{"compound": "surface reaction C2H2_ads → CHC_ads + H_ads on single-crystal Rh(100)", "method": "RPBE//rev-vdW-DF2", "remark": "not checked against measurements", "reaction energy (each species adsorbed separately) [eV]": 0.16}
{"compound": "amorphous InGaZnO4 surface model (OH coverage = 6.9 nm⁻²)", "system": "band of the Ga-F stretch of F bonded to Ga and W (mixed with the W-O stretch of OH bonded to Ga and W; one mode per cell) at the reacting site before the step O-WF5* + H2O → O-WF4(OH)* + HF (earlier: WF6 binds at O-H and loses F as HF), 1.2 nm² cell", "method": "r²SCAN+rVV10", "remark": "one small patch, and a learned potential made the glass", "mean length of the stretching bonds [Å]": 1.948, "Cartesian force constant between the bond's two atoms (along the bond) [eV/Å²]": 6.1, "share of the named motion in the band [%]": 45}
{"compound": "β-Si3N4(0001) covered with NH2 (6.0 nm⁻²) and NH (6.0 nm⁻²)", "system": "band of the antisymmetric N-H stretch of weakly hydrogen-bonded NH2 bonded to Si (2 modes per cell) at the reacting site after the step N-H* + Mo(NtBu)2(NMe2)2 → N-Mo(NtBu)2(NMe2)* + HNMe2, 1.5 nm² cell", "method": "PBEsol", "remark": "not checked against measurements; the product may have lower forms", "infrared intensity (per cell, field normal to the surface) [km/mol]": 33}
{"compound": "monoclinic HfO2", "space_group": "P21/c", "system": "La on Hf's site next to Y on Hf's site, charge -1, spin 1/2, about C1 symmetry, nucleus: Hf with 7 O at 2.04 to 2.22 Å, 3.0 Å from the atom with the most spin", "method": "r²SCAN on HSE06 geometries", "remark": "this charge is never the stable one", "net spin on the atom (in its Voronoi cell) [electrons]": -0.005}